Relaxed structures from a DFT study of gaseous TaO(OH)(OtBu)2; name: bis(tert-butoxo)(hydroxo)oxotantalum

They can include metastable forms and fragments. An ion may have rearranged or come apart. Learned potentials proposed many of the starting structures.

The neutral form of TaO(OH)(OtBu)2 (8 C, 19 H, 4 O and 1 Ta atoms, singlet), relaxed in ωB97X-D3(BJ):
32
pbc="F F F"
Ta 1.063 -0.778 -0.699
O 0.986 0.429 -1.933
O 2.382 -2.099 -1.165
H 2.937 -2.134 -1.947
C -2.837 -2.49 -0.374
C -1.97 -1.43 -1.05
C -2.447 -0.019 -0.704
C -1.919 -1.635 -2.564
O -0.64 -1.588 -0.531
H -2.828 -2.351 0.718
H -3.877 -2.426 -0.729
H -2.451 -3.497 -0.598
H -2.425 0.134 0.386
H -1.796 0.731 -1.181
H -3.477 0.143 -1.058
H -2.923 -1.536 -3.005
H -1.26 -0.884 -3.028
H -1.533 -2.639 -2.799
C 2.087 1.228 2.931
C 1.735 1.381 1.453
C 2.879 2.027 0.671
C 0.435 2.165 1.269
O 1.529 0.056 0.936
H 2.259 2.213 3.393
H 1.269 0.726 3.468
H 3 0.623 3.044
H 2.62 2.094 -0.397
H 3.081 3.043 1.045
H 3.797 1.428 0.778
H 0.185 2.243 0.199
H 0.531 3.184 1.676
H -0.392 1.658 1.791

The cation of TaO(OH)(OtBu)2 (8 C, 19 H, 4 O and 1 Ta atoms, charge +1, doublet), relaxed in ωB97X-D3(BJ):
32
pbc="F F F"
Ta 1.33 -0.425 -1.153
O 1.678 0.385 -2.86
O 2.549 -1.758 -0.776
H 3.205 -2.436 -0.6
C -1.604 -2.608 0.089
C -1.7 -1.647 -1.089
C -2.614 -0.463 -0.805
C -2.049 -2.354 -2.391
O -0.348 -1.092 -1.277
H -1.3 -2.078 1.005
H -2.588 -3.064 0.273
H -0.886 -3.415 -0.119
H -2.305 0.06 0.113
H -2.607 0.247 -1.645
H -3.645 -0.819 -0.665
H -3.057 -2.787 -2.313
H -2.042 -1.648 -3.235
H -1.339 -3.17 -2.598
C 2.366 1.336 2.224
C 1.396 1.863 1.176
C 1.811 3.221 0.626
C -0.05 1.845 1.655
O 1.467 0.931 0.039
H 2.362 2.003 3.098
H 2.074 0.329 2.562
H 3.391 1.299 1.825
H 1.129 3.546 -0.174
H 1.777 3.968 1.433
H 2.837 3.187 0.231
H -0.731 2.171 0.854
H -0.167 2.534 2.504
H -0.34 0.838 1.992

The anion of TaO(OH)(OtBu)2 (8 C, 19 H, 4 O and 1 Ta atoms, charge -1, doublet), relaxed in ωB97X-D3(BJ):
32
pbc="F F F"
Ta 1.704 -1.394 -0.852
O 1.303 -0.229 -2.129
O 3.617 -1.894 -1.056
H 4.127 -1.374 -1.683
C -2.28 -1.604 0.271
C -2.306 -0.67 -0.897
C -3.06 0.619 -0.796
C -1.962 -1.19 -2.256
O 0.667 -2.836 -0.94
H -2.224 -1.06 1.229
H -3.2 -2.232 0.313
H -1.418 -2.288 0.201
H -3.032 1.037 0.224
H -2.653 1.377 -1.488
H -4.135 0.491 -1.063
H -2.868 -1.572 -2.781
H -1.522 -0.401 -2.888
H -1.227 -2.007 -2.19
C 1.572 0.939 2.764
C 1.462 0.852 1.237
C 2.663 1.545 0.576
C 0.154 1.491 0.755
O 1.456 -0.521 0.894
H 1.564 1.988 3.109
H 0.727 0.407 3.229
H 2.506 0.462 3.102
H 2.568 1.487 -0.521
H 2.724 2.608 0.866
H 3.597 1.044 0.878
H 0.06 1.362 -0.335
H 0.121 2.568 0.995
H -0.702 0.994 1.234

The neutral form of Ta(OH)(OtBu)2 (8 C, 19 H, 3 O and 1 Ta atoms, singlet), relaxed in ωB97X-D3(BJ):
31
pbc="F F F"
Ta 0.187 0.478 -1.665
O 0.339 0.968 -3.467
H 0.47 1.277 -4.358
C -1.278 -3.229 -0.997
C -1.825 -1.859 -0.598
C -1.817 -1.681 0.921
C -3.222 -1.629 -1.174
O -0.962 -0.873 -1.151
H -1.251 -3.323 -2.094
H -0.255 -3.357 -0.614
H -1.912 -4.033 -0.59
H -0.796 -1.809 1.313
H -2.473 -2.422 1.405
H -2.17 -0.673 1.186
H -3.576 -0.619 -0.917
H -3.934 -2.367 -0.772
H -3.202 -1.722 -2.27
C 3.322 1.678 0.619
C 1.813 1.799 0.825
C 1.34 0.919 1.982
C 1.395 3.255 1.031
O 1.177 1.334 -0.36
H 3.596 0.63 0.423
H 3.865 2.025 1.512
H 3.639 2.286 -0.242
H 1.614 -0.132 1.795
H 0.246 0.981 2.085
H 1.801 1.238 2.931
H 1.706 3.866 0.17
H 0.302 3.326 1.13
H 1.861 3.667 1.941

The cation of Ta(OH)(OtBu)2 (8 C, 19 H, 3 O and 1 Ta atoms, charge +1, doublet), relaxed in ωB97X-D3(BJ):
31
pbc="F F F"
Ta -0.611 -0.405 1.549
O -1.223 -0.875 3.231
H -1.54 -1.123 4.103
C -0.749 -3.39 -1.125
C -1.361 -1.998 -1.213
C -2.876 -2.04 -1.361
C -0.697 -1.139 -2.282
O -1.087 -1.346 0.073
H -1.204 -3.967 -0.307
H 0.338 -3.332 -0.963
H -0.926 -3.93 -2.067
H -3.299 -1.024 -1.362
H -3.141 -2.522 -2.313
H -3.333 -2.619 -0.544
H -1.121 -0.123 -2.286
H -0.864 -1.582 -3.275
H 0.39 -1.075 -2.114
C 1.9 1.799 -0.473
C 1.45 2.071 0.957
C 2.6 1.992 1.953
C 0.666 3.371 1.081
O 0.519 0.993 1.311
H 2.415 0.829 -0.543
H 2.602 2.582 -0.798
H 1.041 1.803 -1.161
H 3.113 1.02 1.884
H 3.333 2.782 1.734
H 2.237 2.135 2.982
H 0.302 3.513 2.109
H -0.191 3.38 0.391
H 1.318 4.22 0.828

The anion of Ta(OH)(OtBu)2 (8 C, 19 H, 3 O and 1 Ta atoms, charge -1, doublet), relaxed in ωB97X-D3(BJ):
31
pbc="F F F"
Ta -0.854 -0.311 0.828
O -2.227 -0.792 2.177
H -2.484 -0.015 2.697
C 2.893 0.004 0.719
C 2.192 -0.616 1.936
C 2.642 -2.072 2.121
C 2.505 0.202 3.197
O 0.811 -0.604 1.736
H 3.99 0.018 0.845
H 2.533 1.034 0.571
H 2.644 -0.574 -0.186
H 3.732 -2.142 2.288
H 2.377 -2.655 1.225
H 2.119 -2.517 2.982
H 2.145 1.234 3.064
H 3.589 0.221 3.409
H 1.98 -0.233 4.062
C -0.775 0.866 -2.732
C -2.113 0.582 -2.036
C -2.962 1.86 -1.984
C -2.869 -0.53 -2.777
O -1.877 0.155 -0.728
H -0.16 -0.049 -2.738
H -0.922 1.207 -3.772
H -0.225 1.64 -2.173
H -3.183 2.241 -2.996
H -3.911 1.655 -1.464
H -2.423 2.634 -1.415
H -3.088 -0.244 -3.821
H -3.816 -0.746 -2.259
H -2.264 -1.451 -2.775

The neutral form of TaO(OtBu)2 (8 C, 18 H, 3 O and 1 Ta atoms, doublet), relaxed in ωB97X-D3(BJ):
30
pbc="F F F"
Ta -0.359 0.737 -0.752
O 0.68 0.834 -2.13
C -3.137 -2.47 -0.879
C -1.7 -2.101 -1.245
C -1.521 -1.998 -2.76
C -0.705 -3.092 -0.641
O -1.434 -0.818 -0.664
H -3.256 -2.504 0.214
H -3.837 -1.722 -1.283
H -3.401 -3.455 -1.293
H -2.228 -1.266 -3.18
H -1.704 -2.972 -3.241
H -0.499 -1.671 -3.007
H 0.327 -2.799 -0.893
H -0.881 -4.107 -1.029
H -0.806 -3.114 0.455
C 2.337 1.049 1.992
C 1.455 2.165 1.43
C 0.928 3.066 2.546
C 2.202 2.973 0.369
O 0.317 1.545 0.819
H 1.77 0.441 2.713
H 3.218 1.469 2.504
H 2.688 0.395 1.179
H 0.363 2.474 3.282
H 0.259 3.836 2.131
H 1.76 3.57 3.064
H 2.521 2.322 -0.459
H 1.549 3.759 -0.043
H 3.093 3.455 0.801

The cation of TaO(OtBu)2 (8 C, 18 H, 3 O and 1 Ta atoms, charge +1, singlet), relaxed in ωB97X-D3(BJ):
30
pbc="F F F"
Ta -0.703 1.302 -1.06
O 0.714 1.247 -1.999
C -2.571 -2.478 -1.169
C -1.251 -1.784 -1.475
C -0.908 -1.801 -2.958
C -0.108 -2.302 -0.611
O -1.444 -0.367 -1.091
H -2.816 -2.398 -0.1
H -3.39 -2.04 -1.758
H -2.493 -3.544 -1.429
H -1.73 -1.374 -3.555
H -0.754 -2.837 -3.291
H 0.018 -1.239 -3.156
H 0.823 -1.754 -0.824
H 0.068 -3.366 -0.83
H -0.352 -2.207 0.457
C 1.724 0.574 1.546
C 0.947 1.885 1.566
C 0.345 2.184 2.931
C 1.763 3.047 1.016
O -0.202 1.699 0.651
H 1.087 -0.261 1.874
H 2.58 0.642 2.232
H 2.113 0.365 0.537
H -0.283 1.349 3.273
H -0.263 3.101 2.9
H 1.153 2.333 3.664
H 2.139 2.822 0.006
H 1.162 3.969 0.988
H 2.632 3.232 1.665

The anion of TaO(OtBu)2 (8 C, 18 H, 3 O and 1 Ta atoms, charge -1, singlet), relaxed in ωB97X-D3(BJ):
30
pbc="F F F"
Ta 0.105 0.177 -0.409
O 0.847 0.578 -1.941
C -3.227 -2.369 -0.913
C -1.74 -2.272 -1.279
C -1.581 -1.871 -2.751
C -1.04 -3.612 -1.017
O -1.155 -1.299 -0.449
H -3.335 -2.64 0.15
H -3.711 -1.392 -1.068
H -3.745 -3.127 -1.526
H -2.069 -0.9 -2.929
H -2.024 -2.629 -3.421
H -0.514 -1.748 -2.995
H 0.031 -3.521 -1.256
H -1.478 -4.421 -1.627
H -1.128 -3.88 0.048
C 2.741 1.551 2.318
C 1.595 2.215 1.541
C 0.818 3.171 2.456
C 2.148 2.973 0.328
O 0.711 1.208 1.117
H 2.337 0.982 3.17
H 3.458 2.301 2.697
H 3.272 0.846 1.659
H 0.407 2.617 3.316
H -0.023 3.613 1.9
H 1.464 3.983 2.833
H 2.66 2.275 -0.352
H 1.321 3.428 -0.238
H 2.854 3.764 0.639
